compound, method, remark, low-frequency dielectric constant
"a-HfAlON (32.1 at.% Hf, 3.6 at.% Al, 54.1 at.% O and 10.3 at.% N)", r²SCAN, a learned potential made the glass, 18.6
"amorphous zirconium hafnium aluminum oxide (Hf/(Zr+Hf+Al) = 0.32, Al/(Zr+Hf+Al) = 0.11)", r²SCAN, a learned potential made the glass, 20.6
"amorphous tantalum titanium germanium silicon oxide (Ti/(Ta+Ti+Ge+Si) = 0.28, Ge/(Ta+Ti+Ge+Si) = 0.18, Si/(Ta+Ti+Ge+Si) = 0.09)", r²SCAN, a learned potential made the glass, 16.1
"amorphous aluminum titanium germanium oxide (Ti/(Al+Ti+Ge) = 0.33, Ge/(Al+Ti+Ge) = 0.13)", r²SCAN, a learned potential made the glass, 12.7
amorphous Si58B32Al10 oxide, r²SCAN, a learned potential made the glass, 3.87
amorphous zinc tungsten gallium oxide (Zn0.77W0.14Ga0.09O1.325), r²SCAN, a learned potential made the glass, 14.8
amorphous Hf72Ba18Al10 oxide, r²SCAN, a learned potential made the glass, 15.7
amorphous Ge50Sb11Se39, r²SCAN, a learned potential made the glass, 23.5